Simulation summary

S diffusion along the Σ9 (221)[1-10] symmetric tilt grain boundary in fcc Cu; r2SCAN meta-GGA (remark: this method missed its lab check); energy of substitutional S above the most favourable S configuration there 0.00 eV; relative energy of the substitutional S–vacancy pair on Cu sites, referenced to the most stable S state there 0.36 eV; excess energy of interstitial or interstitialcy S over the most favorable S state there 0.33 eV